Simulation summary

formula	symmetry	case	functional	remark	result
ordered ZnS$_{0.6}$Se$_{0.4}$	Cm, No. 8	uniaxial [001] strain of +1%	r²SCAN	-	conduction-band effective mass 0.17 m_0
ordered In$_{0.5}$Ga$_{0.25}$Al$_{0.25}$Sb	R3m, No. 160	uniaxial [11-20] strain of -0.5%	PBE	-	calculated E$_{gap}$ 0.00 eV
MnNi2	P-3m1	-	MEAM (force field)	without LO-TO splitting	highest-frequency Γ mode without LO–TO splitting 256 cm-1
HfZr3Se8	I-42m	-	PBEsol	-	ΔH$_{f}$ -1.10 eV per atom